DFT results

We ran HSE06 hybrid DFT on a neutral La vacancy in Ca3La2 [R-3m] (35-atom cell) and found that its electronic density of states near the Fermi level (within about 0.4 eV) is 1.060 states/eV per atom.
We ran LAK on In substituting for Al (site 2 of 2) in Al4Zr2C5 [R-3m] (8.33% In) and found that its electronic density of states near the Fermi level (within about 0.4 eV) is 0.139 states/eV per atom.
We ran HSE06 hybrid DFT on Hf3Rh2Al3 [P-62m] and found that its electronic density of states near the Fermi level (within about 0.4 eV) is 0.371 states/eV per atom.
We ran HSE06 hybrid DFT on MoTa2ZrS8 [#25] and found that its electronic density of states near the Fermi level (within about 0.4 eV) is 0.191 states/eV per atom, its spin polarization near the Fermi level is 33.74 % and its largest atomic spin magnetic moment is 0.361 μ_B.
When MoTiGe2Si2 [#22] is calculated with BLYP, the electronic density of states near the Fermi level (within about 0.4 eV) is 0.401 states/eV per atom.
We ran vdW-DF2 on Ba2AgZn7 [P-4m2] and found that its electronic density of states near the Fermi level (within about 0.4 eV) is 0.626 states/eV per atom.
When Al6MoTi [#123] is calculated with DFT-LDA, the electronic density of states near the Fermi level (within about 0.4 eV) is 0.407 states/eV per atom.
When Au3V [#139] is calculated with BEEF-vdW, the electronic density of states near the Fermi level (within about 0.4 eV) is 0.885 states/eV per atom and the largest atomic spin magnetic moment is 2.373 μ_B.
When Ni2PtLa [#12] is calculated with r²SCAN+rVV10, the electronic density of states near the Fermi level (within about 0.4 eV) is 0.808 states/eV per atom.
We ran DFT (PBEsol) on Se incorporated on the S sublattice (SeS) in B1 ScS (12.5% Se substitution) and found that its electronic density of states near the Fermi level (within about 0.4 eV) is 0.495 states/eV per atom.
We ran HSE06 hybrid DFT on Cu3AsSe4 [#31] and found that its electronic density of states near the Fermi level (within about 0.4 eV) is 0.069 states/eV per atom.
When InTi4MgN2 [#187] is calculated with AM05, the electronic density of states near the Fermi level (within about 0.4 eV) is 0.577 states/eV per atom.
When Bi substituting for Hf (site 1 of 2) in Hf2ZrTaS8 [P2/m] (1 in 4) is calculated with r²SCAN+D3(BJ), the electronic density of states near the Fermi level (within about 0.4 eV) is 0.320 states/eV per atom.
We ran DFT (PBEsol) on Zn incorporated on the Al sublattice (ZnAl) (12-fold site) in Al3Co3Ti2 [#99] (on 1 of 12 sublattice sites) and found that its electronic density of states near the Fermi level (within about 0.4 eV) is 0.641 states/eV per atom.
When a neutral Mo-on-W antisite (site 3 of 4) in W7MoN8 [P2] (32-atom cell) is calculated with HSE06 hybrid DFT, the electronic density of states near the Fermi level (within about 0.4 eV) is 0.422 states/eV per atom.
We ran HISS on Ir substituting for Rh in EuRhAl4Si2 [P4/mmm] (1 in 4) and found that its electronic density of states near the Fermi level (within about 0.4 eV) is 0.186 states/eV per atom, its spin polarization near the Fermi level is 4.65 %, its net μ_spin per cell is 27.74 μ_B and its largest atomic spin magnetic moment is 6.942 μ_B.
When Ta incorporated on the Nb sublattice (Ta_Nb) (site 3 of 4) in V3Nb4C2N5 [#44] (12.5% Ta substitution) is calculated with r2SCAN meta-GGA, the electronic density of states near the Fermi level (within about 0.4 eV) is 0.439 states/eV per atom, the spin polarization near the Fermi level is 30.03 %, the net μ_spin per cell is 7.337 μ_B and the largest atomic spin magnetic moment is 1.709 μ_B.
We ran DFT (PBEsol) on Cd2Zn4NiMn [#123] and found that its electronic density of states near the Fermi level (within about 0.4 eV) is 0.409 states/eV per atom, its spin polarization near the Fermi level is -16.22 %, its largest atomic spin magnetic moment is 3.218 μ_B and its enthalpy of mixing ΔH_mix from the P4/mmm end members MnNiZn6 and MnNiCd6 is 67.78 meV atom⁻¹.
We ran HSE06 hybrid DFT on Ru incorporated on the Al sublattice (RuAl) in β1-AlCu3 (on 1 of 8 sublattice sites) and found that its electronic density of states near the Fermi level (within about 0.4 eV) is 0.260 states/eV per atom.
We ran HSE12s on Pb incorporated on the Ga sublattice (PbGa) (4-fold site) in Ga3Pt4Y2Si [#21] (on 1 of 9 sublattice sites) and found that its electronic density of states near the Fermi level (within about 0.4 eV) is 0.335 states/eV per atom.
When CuO [#87] is calculated with DFT (PBEsol), the electronic density of states near the Fermi level (within about 0.4 eV) is 0.547 states/eV per atom.
When Cl incorporated on the O sublattice (ClO) (site 1 of 2) in Zr4O [#148] (on 1 of 6 sublattice sites) is calculated with DFT (PBEsol), the electronic density of states near the Fermi level (within about 0.4 eV) is 0.728 states/eV per atom.
When Zr incorporated on the Tm sublattice (ZrTm) in SnAuTm [#216] (on 1 of 8 sublattice sites) is calculated with DFT (PBEsol), the electronic density of states near the Fermi level (within about 0.4 eV) is 2.281 states/eV per atom, the spin polarization near the Fermi level is -83.67 %, the net μ_spin per cell is 10.64 μ_B and the largest atomic spin magnetic moment is 1.445 μ_B.
When ordered Mg0.5Cd0.5Zr3 [#65] is calculated with LDA (VWN), the electronic density of states near the Fermi level (within about 0.4 eV) is 1.021 states/eV per atom.
We ran DFT-LDA on La9Co2Sn3 [P-3m1] and found that its electronic density of states near the Fermi level (within about 0.4 eV) is 0.917 states/eV per atom.
When Sn2Si5C6Ge [#160] is calculated with HSE06 hybrid DFT, the electronic density of states near the Fermi level (within about 0.4 eV) is 0.075 states/eV per atom.
When neutral B at an interstitial site (B_i) in CuAgAuY3Mg3 [#143] (27-atom simulation cell) is calculated with HISS, the electronic density of states near the Fermi level (within about 0.4 eV) is 0.572 states/eV per atom.
We ran optB88-vdW on Br substituting for Te (next to 1 Ti and 2 Zr) in HfZr2TiTe8 [P2/m] (1 in 16) and found that its electronic density of states near the Fermi level (within about 0.4 eV) is 0.421 states/eV per atom.
When P incorporated on the S sublattice (PS) (next to 2 Nb and 1 W) in a sheet of SnWNbS6 (on 1 of 30 sublattice sites) is calculated with r²SCAN+SOC, the electronic density of states near the Fermi level (within about 0.4 eV) is 0.275 states/eV per atom.
We ran N12 on a neutral Ge monovacancy (VGe) (site 2 of 4) in Ni5Pt3Ge5Si3 [#8] (32-atom simulation cell) (remark: doubtful: the average over energy may be far from the value at the Fermi level itself, and can even change the other way) and found that its electronic density of states near the Fermi level (within about 0.4 eV) is 0.345 states/eV per atom.
When Al substituting for Ru in L12 NbRu3 [Pm-3m] (1 in 24) is calculated with optB88-vdW, the electronic density of states near the Fermi level (within about 0.4 eV) is 1.053 states/eV per atom.
When a neutral Rh monovacancy (v_Rh) in CoRhV6 [#200] (32-atom simulation cell) is calculated with HISS, the electronic density of states near the Fermi level (within about 0.4 eV) is 0.622 states/eV per atom.